Simulation summary

formula & symmetry & system & functional & average isomer shift relative to CaSnO3 or SnO2 [mm/s] \\
\hline
Ba2Sn7 & R-3m & 119Sn Mössbauer spectrum & r2SCAN & 2.66 \\
Sr2Pd4InSn3 & P-4m2 & 119Sn Mössbauer spectrum & r2SCAN & 1.83 \\
LaIrPdSn2 & P4/nmm & 119Sn Mössbauer spectrum & r2SCAN & 1.66 \\
ErV6Sn6 & P6/mmm & 119Sn Mössbauer spectrum & r2SCAN & 1.78 \\
LiTlSn2Br6 & R3 & 119Sn Mössbauer spectrum & r²SCAN+rVV10 & 4.01 \\
La2Zn2Sn3 & Cmcm & 119Sn Mössbauer spectrum & r2SCAN & 1.97 \\
Sr2PdGa3Sn4 & P-4m2 & 119Sn Mössbauer spectrum & r2SCAN & 2.15 \\
La2Cu3AuSn4 & P-4m2 & 119Sn Mössbauer spectrum & r2SCAN & 1.83 \\
Mn3Ni3Sn2 & R3m & 119Sn Mössbauer spectrum & r2SCAN & 1.34 \\
Sr3Cu8Sn4 & P6_3mc & 119Sn Mössbauer spectrum & r2SCAN & 1.73 \\
ScTiNi2Sn2 & R3m & 119Sn Mössbauer spectrum & r2SCAN & 1.57 \\
VPt12Sn3 & P4/mmm & 119Sn Mössbauer spectrum & r2SCAN & 1.40 \\
AgAu2Sn6 & C2/m & 119Sn Mössbauer spectrum & r2SCAN & 2.35 \\
LaNi2Sn2 & P2_1/m & 119Sn Mössbauer spectrum & r2SCAN & 1.71 \\
Ca2NiCuSn4 & Amm2 & 119Sn Mössbauer spectrum & r2SCAN & 1.89 \\
MnCu5Sn2 & P4/mmm & 119Sn Mössbauer spectrum & r2SCAN & 1.50 \\